crystal  symmetry  case  theory  remark  result
Cu2InAlSeS3  P1  -  r2SCAN  signs depend on the cell's orientation  e31 coefficient 0.01 C m⁻²; e32 coefficient 0.00 C m⁻²; e33 coefficient 0.00 C m⁻²; e34 coefficient 0.00 C m⁻²; e35 coefficient -0.01 C m⁻²; e36 coefficient 0.21 C m⁻²
ScGaS3  Pnma  at 600 K  r2SCAN  -  frequency below which phonons contribute 50% of κL 47 1/cm; frequency below which phonons contribute 90% of κL 118 1/cm
Sr2Bi2O2Te3  C2/m  -  r²SCAN + spin-orbit coupling  The undoped crystal's own electrons and holes change the coefficient by 10 μV/K or more up to 10¹⁹ per cm³ at 900 K, and the second set's often at heavier doping and lower temperature too. Those values hang on the gap, and on giving electrons and holes the same relaxation time. r2SCAN usually makes a gap too narrow. HSE06 gives these bands a gap of 0.84 eV  intrinsic conductivity per unit relaxation time (σ/τ) at T = 600 K 0.0096 ×10¹⁸ per Ω m s; intrinsic conductivity per unit relaxation time (σ/τ) at T = 900 K 0.20 ×10¹⁸ per Ω m s
V3As2O9  P4bm  T = 600 K  r²SCAN+U+rVV10  -  a-axis lattice thermal conductivity 4.4 W m⁻¹ K⁻¹; lattice thermal conductivity along the b axis 4.4 W m⁻¹ K⁻¹; lattice thermal conductivity along the c axis 2.2 W m⁻¹ K⁻¹